First-principles data

Compound  Case  Functional  Remark  Result
amorphous Al2O3 with 7.2 OH per nm²  Mo(CO)6 adsorbed on a full inhibitor layer of acetylacetone (enol) (bound by Hacac + OH* → C5H7O2* + H2O; 3.6 per nm²), less one molecule per cell,, 1.11 nm² cell  transition-state theory on r2SCAN+rVV10  not checked against measurements; one patch of a glass that a learned potential made; the slab has a lower form; with estimated vibrations  activation energy of non-dissociative desorption at 250 °C (Arrhenius) 0.39 eV; log10 of the desorption prefactor of the molecularly adsorbed species in s⁻¹ at 250 °C 16.4; lg(k_des/s⁻¹), molecular desorption, T = 150 °C 11.8; lg(k_des/s⁻¹), molecular desorption, T = 250 °C 12.7
amorphous SiO2 with 4.1 OH per nm²  bis(ethylcyclopentadienyl)ruthenium adsorbed on a full inhibitor layer of CF3COOH (bound by CF3COOH + OH* → C2O2F3* + H2O; 3.4 per nm²), less one molecule per cell,, 1.45 nm² cell  transition-state theory on HSE06-D3(BJ)//r2SCAN+rVV10  not checked against measurements; one patch of a glass that a learned potential made; the slab has a lower form; with estimated vibrations  activation energy of non-dissociative desorption at 250 °C (Arrhenius) 0.68 eV; lg(k_des/s⁻¹), molecular desorption, T = 150 °C 10.1; lg(k_des/s⁻¹), molecular desorption, T = 250 °C 11.7; lg(k_des/s⁻¹), molecular desorption, T = 350 °C 12.7
bare W(110) surface  Mo(CO)6 adsorbed on a full inhibitor layer of hexafluoroacetylacetone (enol) (bound by Hhfac → C5HO2F6* + ½ H2; 2.0 per nm²), less one molecule per cell,, surface cell area 1.48 nm²  transition-state theory on r2SCAN+rVV10  not checked against measurements; with estimated vibrations  activation energy of non-dissociative desorption at 250 °C (Arrhenius) 4.16 eV; log10 of the desorption prefactor of the molecularly adsorbed species in s⁻¹ at 250 °C 19.5; lg(k_des/s⁻¹), molecular desorption, T = 150 °C -30.0; lg(k_des/s⁻¹), molecular desorption, T = 250 °C -20.5; lg(k_des/s⁻¹), molecular desorption, T = 350 °C -14.1
bare Ru(0001)  methoxo(methyl)bis(methylcyclopentadienyl)hafnium adsorbed on a full inhibitor layer of (dimethylamino)trimethylsilane (bound by SiMe3(NMe2) → SiC5H14N* + ½ H2; 1.9 per nm²), less one molecule per cell,, 1.57 nm² cell  transition-state theory on optB88-vdW//r2SCAN+rVV10  not checked against measurements; with estimated vibrations  activation energy of non-dissociative desorption at 250 °C (Arrhenius) 1.46 eV; lg(k_des/s⁻¹), molecular desorption, T = 150 °C 4.0; lg(k_des/s⁻¹), molecular desorption, T = 250 °C 7.3; lg(k_des/s⁻¹), molecular desorption, T = 350 °C 9.6